| Crystal | Case | Functional | Remark | Result |
|---|---|---|---|---|
| Si–N bond-breaking step in the wet etching of SiCN (modeled by the Si(CH3)(NH2)2-NHSiH3 cluster) by aqueous HF with H3PO4 | 3 further explicit waters, etchant at 1 mol/L, its parts already together, associative path | r²SCAN-D4/SMD//B3LYP-D4 | this method missed its lab check | ΔG of the reactant complex vs. separated reactants (25 °C) -26.8 kJ/mol; relative Gibbs energy of TS1 (Si-F formation, 25 °C, separated reactants taken as zero) -14.1 kJ/mol; free energy of intermediate 1 (adduct) at 25 °C with respect to the separated reactants -72.1 kJ/mol; G(INT2, adduct) − G(separated reactants) at 25 °C -43.8 kJ/mol; free energy of the third transition state (Si–O bond forming, hydrogen transfer) with respect to the isolated reactants at 25 °C -32.0 kJ/mol; ΔG(INT3, adduct) vs. separated reactants at 25 °C -98.0 kJ/mol |
| Ge–Ge bond scission by HF2⁻ in water for the germanium model cluster Ge(OH)F2–GeH3 | 3 further explicit waters, etchant at 1 mol/L, associative path | r²SCAN-D4/SMD//B3LYP-D4 | this method missed its lab check | ΔG of the reactant complex vs. separated reactants (25 °C) 17.8 kJ/mol; free energy of intermediate 1 (adduct) at 25 °C with respect to the separated reactants -4.4 kJ/mol; Gibbs free energy change from the free reactants to the second transition state (formation of the Ge–F bond and 3 hydrogen transfers) at 25 °C 28.8 kJ/mol; G(INT2, adduct) − G(separated reactants) at 25 °C -0.3 kJ/mol; Gibbs energy of the third transition state relative to the separated reactants (Ge-Ge breaks and H transfer, 25 °C) 119.1 kJ/mol; Gibbs free energy of intermediate 3 (bond cleaved, new group on the central atom) relative to the separated reactants at 25 °C 96.4 kJ/mol |
| the aqueous cleavage of the Sc-N bond of Sc(OH)2(H2O)-NHSc(OH)2(H2O) (a cluster model of ScN) by H3PO4 | 3 further explicit waters, etchant at 1 mol/L, a path on which the metal first binds the new group | r²SCAN-D4/SMD//B3LYP-D4 | this method missed its lab check; includes the metal's uptake of water; the metal may hold too few waters; forms with a further bridge, which can be much lower, were left out | ΔG of the reactant complex vs. separated reactants (25 °C) -121.0 kJ/mol; ΔG(INT) relative to isolated reactants (bond unbroken, new metal-bound group other than H₂O, T = 25 °C) -157.3 kJ/mol; ΔG(TS2, Sc–N cleavage + H transfer) vs. separated reactants at 25 °C -102.6 kJ/mol |
| SiH(GeH3)2-H + H2O2 + HF in water, oxidation at the Si-H bond (cluster model of SiGe) | 3 further explicit waters, etchant at 1 mol/L, its parts already together, multistep oxidation | ωB97M-V/SMD//B3LYP-D4 | this method missed its lab check | ΔG of the reactant complex vs. separated reactants (25 °C) 25.1 kJ/mol; relative Gibbs energy of TS1 (Si-O bond forming and H transfer, 25 °C, separated reactants taken as zero) 135.1 kJ/mol; ΔG of the adduct intermediate with respect to the separate reactants at 25 °C 110.9 kJ/mol; ΔG(TS2) vs. separated reactants (H–O forming, Si–H and O–O breaking, 25 °C) 145.0 kJ/mol; free energy of the product complex with respect to the isolated reactants at 25 °C -389.0 kJ/mol |
| hydrolytic cleavage of the scandium–oxygen bond of the Sc2O3 model compound Sc(OH)F(H2O)-OSc(OH)2(H2O) by H3O⁺ in aqueous acid | 3 further explicit waters, etchant at 1 mol/L, hydrolysis | PBE0-D3(BJ)/SMD//B3LYP-D4 | this method missed its lab check; includes the metal's uptake of water; the metal may hold too few waters; forms with a further bridge, which can be much lower, were left out | ΔG of the reactant complex vs. separated reactants (25 °C) -103.0 kJ/mol; Gibbs free energy of activation for Sc–O bond cleavage at 25 °C relative to the separated reactants -64.5 kJ/mol; free energy of the product complex with respect to the isolated reactants at 25 °C -77.3 kJ/mol |
| the aqueous cleavage of the Si-N bond of Si(OSiH3)3-NHSiH3 (a cluster model of silicon oxynitride) by HF with HCl | 3 further explicit waters, etchant at 1 mol/L, its parts already together, associative path | r²SCAN-D4/SMD//B3LYP-D4 | this method missed its lab check | ΔG of the reactant complex vs. separated reactants (25 °C) 17.7 kJ/mol; Gibbs free energy of the first transition state (Si-F bond formation and 2 H transfers) relative to the separated reactants at 25 °C 39.4 kJ/mol; ΔG of the adduct intermediate with respect to the separate reactants at 25 °C -1.9 kJ/mol; ΔG‡(TS2) with respect to the separated reactants for Si–N bond scission at 25 °C 14.5 kJ/mol; free energy of the product complex with respect to the isolated reactants at 25 °C -48.7 kJ/mol |
| scission of the Sn-O bond of Sn(OH)3-OSn(OH)2CH3 by HF2⁻ in aqueous medium, with Sn(OH)3-OSn(OH)2CH3 a cluster model of a tin-oxo resist | 3 further explicit waters, etchant at 1 mol/L, a path on which the metal first binds the new group | ωB97M-V/SMD//B3LYP-D4 | this method missed its lab check; includes the metal's uptake of water; the metal may hold too few waters; forms with a further bridge, which can be much lower, were left out | ΔG of the reactant complex vs. separated reactants (25 °C) -35.7 kJ/mol; relative Gibbs energy of TS1 (Sn-F formation, 25 °C, separated reactants taken as zero) -17.2 kJ/mol; G(first intermediate) − G(separated reactants) at 25 °C (intermediate with the bond intact and a new non-water group on the metal) -78.9 kJ/mol; G_rel(TS2) at 25 °C (Sn–F bond making, isolated reactants = 0) -39.9 kJ/mol; ΔG(IM2) relative to isolated reactants (bond unbroken, new metal-bound group other than H₂O, T = 25 °C) -99.2 kJ/mol; Gibbs energy ΔG of the Sn–O bond-breaking transition state TS3 at 25 °C referenced to infinitely separated reactants -56.4 kJ/mol |
| aqueous cleavage of the Sn-O bond of Sn(CH3)2(OH)-OSn(OH)2CH3 (a cluster model of a tin-oxo resist) by H2O2 (keeping its O-O bond) | 3 further explicit waters, etchant at 1 mol/L, a path on which the metal first binds the new group | ωB97M-V/SMD//B3LYP-D4 | this method missed its lab check; includes the metal's uptake of water; the metal may hold too few waters; forms with a further bridge, which can be much lower, were left out | ΔG of the reactant complex vs. separated reactants (25 °C) -6.4 kJ/mol; relative Gibbs energy of TS1 (Sn-O bond forming and H transfer, 25 °C, separated reactants taken as zero) 13.7 kJ/mol; ΔG(INT) relative to isolated reactants (bond unbroken, new metal-bound group other than H₂O, T = 25 °C) -12.0 kJ/mol; free energy of the product complex with respect to the isolated reactants at 25 °C 3.5 kJ/mol |